Calculated properties

Calculations on CsKTiMoN4 (space group Pca21) with DFT-r2SCAN yield a D_calc of 4.17 g/cc, an energy relative to the most stable decomposition products of -5 meV/atom and an atomisation energy per atom of 4.79 eV/atom.
Calculations on Pb4Zr3GeO12 (space group R3m) with DFT-HSE06 yield a static dielectric constant of 82.8.
With r2SCAN+rVV10, from the elastic constants, we obtain for Cs5RbIn2Bi2As2 (space group C2/m) a polycrystalline longitudinal sound velocity of 2.10 km/s, a polycrystalline transverse sound velocity of 1.13 km/s and a Debye temperature θ_D calculated from elastic constants of 106 K.
Calculations on Pd3Ag2Au3 (space group I-4m2) (spin-orbit: if heavy) with the bands' velocities (r2SCAN, with PBEsol's spin-orbit correction) yield a r2SCAN plasma frequency of 4.86 eV.